DFT results

α-cristobalite SiO₂(101) with a single-silanol density of 4.9 nm⁻², reaction O-WF5* + MeNH2 → O-WF4(NHMe)* + HF (co-reactant's ligand exchange; following O-H* + WF6 → O-WF5* + HF; the grafted W is bonded to one O of the surface), 1.63 nm² cell; transition-state theory on rev-vdW-DF2//r2SCAN+rVV10 (remark: r2SCAN+rVV10 missed its lab check on barriers; a higher saddle may lie on the way); log10 of the rate constant of crossing the barrier in s⁻¹ (from the adsorbed state, 300 °C) 6.3; log10 of the rate constant of crossing the barrier in s⁻¹ (from the adsorbed state, 400 °C) 7.5